crystal	case	method	remark	quadrupole coupling C_Q of ¹¹⁵In [MHz]	field-gradient asymmetry η
indium zinc oxide (amorphous, 2 In per 1 Zn)	In atom (with a share of the trapped electrons; neighbours O at 2.09, 2.15, 2.21 and 2.34 Å; nearest metal Zn at 2.93 Å; 2.01 Å from the defect) at an O vacancy (charge 0; the missing O was bonded to 4 In; nearest metals In at 2.0 Å, In at 2.0 Å, In at 2.5 Å, In at 2.6 Å and In at 3.3 Å)	HSE06 on r2SCAN geometries	such values missed their lab check, which had only other elements; a learned potential made the glass; it may ionize in a larger cell; includes a lasting rearrangement of the glass	118	0.69
indium gallium oxide (amorphous, 2 In per 1 Ga)	In atom (with a share of the trapped electrons; neighbours O at 2.15, 2.28, 2.38 and 2.41 Å; nearest metal In at 3.02 Å; 3.02 Å from the defect) at interstitial H (charge -1; as a hydroxyl; nearest metals In at 2.8 Å, In at 2.8 Å, In at 3.0 Å, In at 3.0 Å and In at 3.2 Å)	LAK on r2SCAN geometries	such values missed their lab check, which had only other elements; a learned potential made the glass; metals trap two of the electrons, and in HSE06 such forms are almost never as stable as charge +1; includes a lasting rearrangement of the glass	-366	0.27